First-principles data

monoclinic hafnia (space group P2_1/c, monoclinic), Al_Hf–F_O, charge 0, on the O site with 3 Hf at 2.04 to 2.14 Å, atom: F with 2 Hf at 2.16 to 2.24 Å, 1 Al at 2.36 Å and 5 O at 2.57 to 2.79 Å, part of the defect | PBEsol ΔSCF on r2SCAN geometries (remark: such values missed their lab check, which had only other elements) | ΔE_B(F 1s) relative to F_O (q = +1): -1.02 eV
α-cristobalite SiO2(101) with a surface Si–CH3 density of 4.9 nm⁻², F atom (bonded to Si of the surface) of reacted F2 (split into CH3F (with CH3 from the slab, with no bond to the surface) and F (on Si)), θ = 0.61 nm⁻² | r2SCAN ΔSCF on r2SCAN+rVV10 geometries (remark: not checked against measurements; other products may be lower) | chemical shift ΔE_b of the fluorine 1s binding energy relative to fluorine bonded to fluorine in F2 vapour: -5.06 eV | initial-state F 1s CLS vs F bonded to F in F2(g): -3.39 eV | final-state contribution to the F 1s core-level shift relative to F bonded to F in gas-phase F2: -1.67 eV
hydroxylated (0001) surface of α-Al2O3 with a bridging OH density of 15.3 nm⁻², F atom (in HF, which has no bond to the surface; bonded to H; accepting 2 H bonds from O, donating an H bond to O) of reacted F2 (split into F (on O) and HF (with H from the slab, with no bond to the surface)), θ = 0.73 nm⁻² | r2SCAN ΔSCF on r2SCAN+rVV10 geometries (remark: not checked against measurements; other products may be lower) | chemical shift ΔE_b of the fluorine 1s binding energy relative to fluorine bonded to fluorine in F2 vapour: -7.02 eV | initial-state F 1s CLS vs F bonded to F in F2(g): -5.31 eV | final-state contribution to the F 1s core-level shift relative to F bonded to F in gas-phase F2: -1.71 eV
bare GaN(10-10), F atom (bonded to Ga of the surface) of reacted HF (split into F (on Ga) and H (on N)), coverage 1.01 per nm² | r2SCAN ΔSCF on r2SCAN+rVV10 geometries (remark: not checked against measurements; other products may be lower) | F 1s core-level shift with respect to H-bound F in gaseous HF: -5.64 eV | ΔBE_initial(F 1s) vs. F bonded to H in HF(g): -2.02 eV | final-state relaxation contribution to the F 1s chemical shift from fluorine bonded to hydrogen in the free HF molecule: -3.62 eV
clean Mo(110) surface, F atom (in F4Mo; bonded to Mo, and to Mo of the surface; one of 3 alike) of reacted MoF6 (split into F4Mo (on Mo) and 2 × F (on Mo)), θ = 0.89 nm⁻² | RPBE ΔSCF on r2SCAN+rVV10 geometries (remark: not checked against measurements; other products may be lower) | F 1s core-level shift (CLS) from F bound to Mo in gas-phase MoF6 after conversion to the vacuum scale by adding the adsorbate-free surface's work function: -4.02 eV
clean Ru(0001) surface, F atom (bonded to C) of intact adsorbed CF, θ = 0.99 nm⁻² | PBEsol ΔSCF on r2SCAN+rVV10 geometries (remark: not checked against measurements) | F 1s core-level shift (CLS) from F bound to H in gas-phase HF after conversion to the vacuum scale by adding the adsorbate-free surface's work function: -3.66 eV
OH/H-terminated Si(100)-(2×1) (one of each per dimer, all OH on the same side of the dimer row), F atom (in F4S, which has no bond to the surface; bonded to S; accepting an H bond from O; one of 2 alike) of reacted SF6 (split into F4S (with no bond to the surface) and 2 × F (on Si)), θ = 0.85 nm⁻² | PBEsol ΔSCF on r2SCAN+rVV10 geometries (remark: not checked against measurements; other products may be lower) | F 1s core-level shift with respect to S-bound F in gaseous SF6: -4.93 eV
uncovered (111) face of CoSi2 with a terminal silicon–cobalt–silicon trilayer, F atom (in F5W; bonded to W; one of 3 alike) of reacted WF6 (split into F5W (on Co and Si) and F (on Si)), θ = 0.91 nm⁻² | PBEsol ΔSCF on r2SCAN+rVV10 geometries (remark: not checked against measurements; other products may be lower) | F 1s core-level shift (CLS) from F bound to W in gas-phase WF6 after conversion to the vacuum scale by adding the adsorbate-free surface's work function: -3.13 eV
clean Cu(111) surface, F atom (bonded to Ta; F-Ta 1.88 Å; one of 4 alike) of intact adsorbed TaF5, θ = 1.14 nm⁻² | RPBE ΔSCF on r2SCAN+rVV10 geometries (remark: not checked against measurements) | F 1s core-electron binding energy (CEBE) shift vs. isolated TaF5 (F attached to Ta, 1.84 Å from the adjacent heavy atom), with the work function of the surface without adsorbate added: -3.86 eV
clean amorphous InGaZnO4 surface, F atom (bonded to Xe, and to In of the surface) of intact adsorbed XeF2, θ = 0.86 nm⁻² | PBEsol ΔSCF on r2SCAN+rVV10 geometries (remark: not checked against measurements; one small patch, and a learned potential made the glass; at best metastable, as a reacted form is lower; less sure, as electrons probably drifted into a level that the hole pulls down) | F 1s core-level shift with respect to Xe-bound F in gaseous XeF2: -0.60 eV
bixbyite indium(III) oxide (space group Ia-3, cubic), Ge_In–F_i, charge 0, on the In site with 6 O at 2.18 Å, atom: F with 4 In at 2.17 to 2.68 Å and 6 O at 2.43 to 2.71 Å, part of the defect | PBEsol ΔSCF on r2SCAN geometries (remark: such values missed their lab check, which had only other elements) | ΔE_B(F 1s) relative to F_O (q = +1): -1.55 eV
bare NiAl(110), F atom (bonded to 2 Al of the surface) of reacted WF6 (split into F5W (on Al and Ni) and F (on Al)), coverage 1.08 per nm² | r2SCAN ΔSCF on r2SCAN+rVV10 geometries (remark: not checked against measurements; other products may be lower) | F 1s core-level shift (CLS) from F bound to W in gas-phase WF6 after conversion to the vacuum scale by adding the adsorbate-free surface's work function: -3.66 eV | F 1s initial-state shift vs. W-bound F in WF6(g), adsorbate-free surface work function added: -1.05 eV | F 1s core-level shift minus its initial-state part, both relative to F bonded to W in gas-phase WF6 and with the adsorbate-free surface work function added: -2.61 eV
m-zirconium dioxide, Si_Zr–F_i, charge -1, atom: F with 1 Si at 1.54 Å, part of the defect | PBEsol ΔSCF on r2SCAN geometries (remark: such values missed their lab check, which had only other elements) | ΔE_B(F 1s) relative to F_O (q = +1): -0.47 eV
bare RuAl (110) substrate, F atom (bonded to Ta, and to Al of the surface) of intact adsorbed TaF5, θ = 1.00 nm⁻² | PBEsol ΔSCF on r2SCAN+rVV10 geometries (remark: not checked against measurements) | F 1s core-electron binding energy (CEBE) shift vs. isolated TaF5 (F attached to Ta, 1.84 Å from the adjacent heavy atom), with the work function of the surface without adsorbate added: -3.89 eV
clean NiSi(010) (Pnma setting, b the shortest axis), F atom (bonded to Mo, and to Si of the surface; one of 2 alike) of intact adsorbed MoF6, θ = 0.89 nm⁻² | r2SCAN ΔSCF on r2SCAN+rVV10 geometries (remark: not checked against measurements; the thin slab distorts; the surface is metastable, as it has a lower form; partly dissociated, with a bond stretched by over 18%; at best metastable, as a reacted form is lower) | F 1s core-level shift (CLS) from F bound to Mo in gas-phase MoF6 after conversion to the vacuum scale by adding the adsorbate-free surface's work function: -2.43 eV | F 1s initial-state shift vs. Mo-bound F in MoF6(g), adsorbate-free surface work function added: -0.58 eV | F 1s core-level shift minus its initial-state part, both relative to F bonded to Mo in gas-phase MoF6 and with the adsorbate-free surface work function added: -1.85 eV
β-Si3N4(0001) (6.0 NH2/nm², 6.0 NH/nm²), F atom (bonded to Si of the surface; accepting an H bond from N) of reacted XeF2 (split into Xe (with no bond to the surface), F (with no bond to the surface) and F (on Si)), θ = 0.67 nm⁻² | HSE06 ΔSCF on r2SCAN+rVV10 geometries (remark: not checked against measurements; other products may be lower) | F 1s core-level shift with respect to Xe-bound F in gaseous XeF2: -1.64 eV
bare TiN (100) substrate, F atom (in C2F3O2; bonded to C; one of 3 alike) of reacted CF3COOH (split into C2F3O2 (on Ti) and H (on N)), θ = 0.86 nm⁻² | RPBE ΔSCF on r2SCAN+rVV10 geometries (remark: not checked against measurements; other products may be lower; the hole is probably overscreened in this small cell; a charge-transfer final state, so the main line may lie higher) | F 1s core-level shift (CLS) from F bound to C in gas-phase CF3COOH after conversion to the vacuum scale by adding the adsorbate-free surface's work function: -2.78 eV
4H-silicon carbide (space group P6_3mc, hexagonal), P_Si–F_i, 4H polytype, charge 0, on the Si site with 4 C at 1.88 to 1.89 Å, atom: F with 3 Si at 1.86 to 1.88 Å and 6 C at 2.24 to 2.29 Å, part of the defect | r2SCAN ΔSCF (remark: such values missed their lab check, which had only other elements) | ΔE_B(F 1s) relative to F_C (q = +1): -2.34 eV | F 1s BE shift due to initial-state effects, relative to the F-on-C defect at q = +1: -2.44 eV | core-hole screening contribution to the F 1s binding-energy shift with respect to substitutional F_C with charge +1: 0.10 eV